First-principles data

Formula & Space group & Method & Remark & Formation energy [eV per atom] \\
\hline
In4TeSeS2 & Cm & PBEsol+D3(BJ) & - & -0.48 \\
Ta3Mo4 & R-3m & mBEEF & doubtful: it includes the strain energy of another functional's geometry & -0.19 \\